At the transition-state theory on rev-vdW-DF2 with r2SCAN+rVV10's prefactor level, an isolated B adatom on a 1T-ZrS2 monolayer (remark: the same calculation in r2SCAN+rVV10 missed its lab check on barriers) shows a hop frequency per pathway in the easiest direction at 25 °C of 95 s⁻¹, a hop frequency per pathway in the easiest direction at 100 °C of 16000 s⁻¹, a hop frequency per pathway in the easiest direction at 250 °C of 5.3e+06 s⁻¹ and a hop frequency per pathway in the easiest direction at 400 °C of 1.3e+08 s⁻¹.
According to r2SCAN+rVV10, the removal of one surface atom as SnBr4(g) on hydroxylated rutile-phase SnO2(110) with 4.7 and 4.7 nm⁻² of terminal and bridging OH respectively, after substituting Br for 4.7 nm⁻² of OH (1.29 nm^2 surface supercell) (remark: not checked against measurements; an upper bound; sensitive to the slab's thickness) has a removal energy at the easiest site found, with any ligands taken from the surface of 6.22 eV.
According to r2SCAN, a Zn atom (bonded to 3 O and 1 H; to 4 O without the defect; 1.71 Å from the defect) at an O vacancy holding one H (charge -1; as H on metal; the missing O was bonded to 1 In and 3 Zn; nearest metals Zn at 1.7 Å, In at 1.8 Å, Zn at 2.2 Å, Zn at 2.5 Å and Zn at 3.5 Å) in amorphous indium gallium zinc oxide with an atomic ratio of In:Ga:Zn = 1:1:2 (remark: not checked against measurements; a learned potential made the glass; it may ionize in a larger cell; metals trap two of the electrons, and in HSE06 such forms are almost never as stable as charge +1; without the cell's charged background, about 0.2 eV higher per unit of positive charge; with the core hole its sign may differ) has a Zn 1s binding energy shift in the initial-state approximation, relative to the Zn mean in the pristine film of 0.46 eV and a Zn 1s binding energy shift in the initial-state approximation, relative to the same atom without the defect of 0.68 eV.
According to HSE06, the Ti-O pair (Ti_Hf–O_i) in m-hafnia (charge -1, spin 1/2, about C1 symmetry, nucleus: O with 3 Hf at 2.04 to 2.15 Å, 2.53 Å from the atom with the most spin) (remark: this charge is never the stable one) has a smallest-magnitude principal value of the ¹⁷O hyperfine tensor of -1.89 MHz, an intermediate-magnitude principal value of the ¹⁷O hyperfine tensor of -1.95 MHz, a ¹⁷O HFC principal value Aii (greatest in magnitude) of -19.1 MHz and a core-polarisation term of the isotropic ¹⁷O HFCC of 4.55 MHz.
At the HSE06-D3(BJ)//r2SCAN+rVV10 level, the etch step SF6(g) → 3 F (each on 1 Al) + SF3 (near the surface, with no covalent bond to it), where the SF3 is held as a cation (SF6 breaking its S-F bond) on pristine α-Al2O3(0001) (1.37 nm^2 surface supercell) (remark: not checked against measurements; a spin crossing wasn't calculated; the saddle may be that of another motion) shows a barrier height measured from the adsorbed state of 1.64 eV, a saddle-point energy relative to the separated reactants of 1.22 eV, a reverse activation energy of 2.59 eV and an overall activation barrier (maximum energy increase from any state to a subsequent one) of 1.64 eV.
At the HSE06 level, the Ag-Li pair (Ag_Zn–Li_Zn) in wurtzite zinc(II) oxide (q = -1, S = 1/2, approximate Cs symmetry) shows an integrated spin density summed over all Ag sites of 0.43 electrons, an integrated spin density summed over all Li sites of 0.00 electrons, an integrated spin density summed over all O sites of 0.55 electrons and an integrated spin density summed over all Zn sites of 0.01 electrons.
According to r2SCAN molecular dynamics, one impact of a neutral 25 eV Ne atom on rearranged configuration of F- and NH-bearing amorphous Si3N4 (0° incidence (along the normal), aimed 0.1 Å from the top Si atom, passing an F 0.6 Å above the top at 0.69 Å and an Si 0.8 Å below the top at 0.10 Å, slab temperature 0 K, at the time the force on the projectile peaks) (remark: one trajectory, not a mean; a learned potential made the glass) has a force on the incident particle of 41.4 eV/Å, an internuclear distance between the projectile and the closest F atom of 1.34 Å, a projectile depth coordinate measured from the host's highest atom (positive into the solid) of -1.57 Å and a kinetic energy (KE) of the impinging particle of 11.60 eV.
According to LAK on r2SCAN geometries, an In atom (bonded to 5 O; 3.53 Å from the defect) at interstitial H (charge -1; as H on metal; nearest metals Ga at 1.5 Å, In at 2.0 Å, In at 2.8 Å, Ga at 3.1 Å and In at 3.5 Å) in amorphous ternary oxide containing indium and gallium in a mole ratio of 1 to 1 (remark: such values missed their lab check, which had only other elements; a learned potential made the glass; usually not the lowest form at this charge) has a QCC C_Q for In-115 of 307 MHz.
According to harmonic transition-state theory on RPBE//rev-vdW-DF2, the reaction C2H5* → CH3CH* + H* on Al-terminated Al3Ti(110) precovered with 10.7 C per nm² (1.4 nm² cell) (remark: the surface itself rearranges; the layer rearranges into a lower form than its reference; the layer has a lower arrangement that the search missed; the barrier may be too high, as the path starts above the reactants' lowest state; counts from the reactant's rearranged layer; the top may be too high, as its layer is in a higher form than the reactant's; may include a further rebuilding of the surface) has a lg(k_fwd/s⁻¹) at 200 °C of -9.9, a lg(k_fwd/s⁻¹) at 300 °C of -6.0 and a lg(k_fwd/s⁻¹) at 400 °C of -3.3.
According to transition-state theory on r2SCAN+rVV10, the reaction Si-O + H2 → Si-H + H-O of one molecule with one Si-O bond in amorphous ZrSiO4 (at one 1.59 Å bond picked for a low transition state, with the attacked Si bonded to 4 O, and the leaving O to 1 Si and 1 Zr at an angle of 126° to the bond) (remark: not checked against measurements; a learned potential made the glass; other bonds change too; may be several orders of magnitude too high; the search is unsure in glasses with a metal; the highest of 2 saddles; the attacked bond doesn't fully break; no tunnelling or back reaction) has a log10 of the reaction rate constant k in s⁻¹ at 25 °C, starting from the molecular precursor state beside the bond of -11.5 and a log10 of the rate in s⁻¹, normalized per bond, at the equilibrium gas loading for 1 bar and 25 °C of -19.8.
According to r2SCAN, t-phase (P42/nmc) ZrO2 with La and Sc dopants on 6.25% and 6.25% of the cation sites and compensating vacancies on 3.12% of the O sublattice (zero external stress, random alloy modelled by one Zr28La2Sc2O62 SQS) (remark: not checked against measurements; the tetragonal cell is distorted, and is tetragonal only on average) has a calculated band gap (counting any defect levels) of 4.4 eV.
At the HSE06 level, an O vacancy defect near the polar-face SiO2/4H-SiC interface, model no. 3 (depth 1.1 Å from interface 1 into amorphous SiO2, 4H-SiC Si face (0001), site bonded to 2 Si) (remark: one site in one model; this method missed its lab check) shows an a_iso (29Si, atom with the most spin, q = +1) of -1120.9 MHz.
At the r2SCAN level, Ag at the (21-31) twin boundary in hcp Ru (Ru substitutional site, 2.2 Å off the boundary plane, 1 solute/0.93 nm²) (remark: this method missed its lab check) shows an energy of the segregated solute minus that of the solute on a substitutional site in bulk Ru of -0.61 eV.
At the r2SCAN level, Mg at the coincidence interface of Ru(0001) with N-terminated TiN(111) (one solute atom per 1.01 nm², matched at 16:13 surface cells, rotated by 13.9°, TiN strained by 0.3% and 0.3%) (remark: not checked against measurements; an idealized interface, with no sites tried inside the TiN) shows a segregation energy at the most stable site, relative to a substitutional site in bulk Ru (negative = favorable segregation) of -2.14 eV.
At the PBEsol on rescaled r2SCAN geometries level, an isolated [100] nanowire with a diameter of 0.44 nm, made of TaC (tantalum monocarbide) (Fm-3m, No. 225) (6 atoms per unit cell, composition Ta3C3) (remark: not checked against measurements) shows an excess energy with respect to bulk at 0 K of 2.178 eV atom⁻¹ and an effective surface energy γ_eff at 0 K (excess energy per nominal area) of 3.46 J/m2.
At the r2SCAN level, P substituting for S in zinc-blende ZnS (μ_tot(q = +3) = 0 μB, μ_tot(q = +2) = 1 μB) (remark: it has rearranged away from the named sites; one charge is never the lowest (negative U); one charge would lose its carrier to a band) shows a mass-weighted lattice relaxation ΔQ between the +3 and +2 charge states of 8.52 amu^½ Å and a largest atomic displacement between the +3 and +2 charge states of 0.71 Å.
At the PBEsol at r2SCAN's lattice level, the Al-Si pair (Al_Zr–Si_Zr) in monoclinic zirconium dioxide (P2_1/c, No. 14) (charge state -1, C1 symmetry) shows an average Si–O bond length (4 bonds of the defect Si, 72-site supercell, single k-point) of 1.669 Å and an average Al–O bond length (2 bonds of the defect Al, 72-site supercell, single k-point) of 1.899 Å.
At the r2SCAN ΔSCF on r2SCAN+rVV10 geometries level, a surface Pt atom (bonded to 9 Pt, and to Mo of the adsorbate; 0.1 Å above the adsorbate-free surface's top heavy atom) beside intact adsorbed MoO2Cl2 on Pt(111) (clean surface) (adsorbate coverage of 0.94 per nm²) (remark: its lab check passed, but had no case like this; partly dissociated, with a bond stretched by over 18%) shows a Pt 4f7/2 core-level binding energy (CLBE, Fermi-level reference, aligned to one measured peak) of 71.53 eV, a Pt 4f7/2 BE shift from the substrate signal of 0.46 eV, an initial-state term of ΔEB(Pt 4f7/2) relative to the substrate line of 0.06 eV and a final-state contribution to the Pt 4f7/2 core-level shift relative to the substrate peak of 0.40 eV.
According to ωB97M-V//ωB97X-D3(BJ), the reactant complex of the gas-phase abstraction Rh(Me-amd)(CO)2 + F → Rh(CH3NC(CH3)NCH2)(CO)2 + HF (doublet; Me-amd: N,N'-dimethylacetamidinate) (remark: not checked against measurements) has a ΔH(298 K) relative to separated reactants of -237.2 kJ/mol.
According to rev-vdW-DF2, As on W's site in free-standing monolayer 2H-WSe2 (remark: a lower bound, as the guest's own compounds aren't counted; not checked against measurements) has a zero-charge defect formation energy, tungsten-rich growth conditions, solid As as reference phase of 4.21 eV and a zero-charge defect formation energy, selenium-rich growth conditions, solid As as reference phase of 2.73 eV.
At the r2SCAN on HSE06 geometries level, the Bi-vacancy pair (Bi_Si–v_Si) in diamond cubic silicon (charge +1, spin 1, about Cs symmetry, nucleus: Si with 4 Si at 2.36 to 2.37 Å, 3.83 Å from the atom with the most spin, mean of 2 alike) (remark: the ground state is unsure) shows a Voronoi spin population of the atom of 0.032 electrons.
According to transition-state theory on PBE0-D3(BJ) on r2SCAN+rVV10 geometries, one HF molecule in amorphous Si40O70 (SiOₓ, x = 1.75) (remark: not checked against measurements; the glass is a bond-switching model; uncertain by an order of magnitude or more; a real film may be far more permeable; in some cells one of the path's saddles is unconfirmed, so the barrier may be too low) has a log₁₀[P/(mol m⁻¹ s⁻¹ Pa⁻¹)] for the dilute gas at 200 °C, 5-cell median of -17.9, a log₁₀[P/(mol m⁻¹ s⁻¹ Pa⁻¹)] for the dilute gas at 400 °C, 5-cell median of -17.1 and a log₁₀[P/(mol m⁻¹ s⁻¹ Pa⁻¹)] for the dilute gas at 900 °C, 5-cell median of -16.1.
According to r2SCAN+rVV10, ClF3(ads) on Si0.5Ge0.5(100)-(2×1)-Cl, with two Cl per dimer, one on each atom (coverage 0.82 per nm², reacted: split into Cl (on Si) and 3 × F (on Si), 3 Cl-F bonds opened) (remark: not checked against measurements; one random arrangement of the alloy; other products may be lower) has a reactive adsorption energy E_ads vs. gas-phase adsorbate (more negative = stronger binding) of -10.65 eV.
According to ωB97M-V/SMD//B3LYP-D4, the wet-etch step in which HF2⁻, with NH4⁺ present, breaks the Si-Si bond of SiH2-Si on an edge of a ten-atom silicon cluster terminated by H (cluster model of the (100) Si face), in aqueous solution (explicit solvation by 3 extra waters, 1 molar etchant in preassociated form, associative channel) (remark: this method missed its lab check; rough, as its top isn't a saddle; B3LYP-D4 and ωB97M-V disagree, so the saddle may be misplaced) has an in vacuo electronic energy contribution to the free energy of activation at 25 °C of 102.8 kJ/mol, an implicit solvation contribution to the free energy barrier at 25 °C of -51.0 kJ/mol, a ZPE correction to the activation free energy at 25 °C of 0.9 kJ/mol, a thermal enthalpy contribution to the Gibbs free energy of activation at 25 °C of 4.1 kJ/mol and an activation entropy term −TΔS‡ at 25 °C of 43.9 kJ/mol.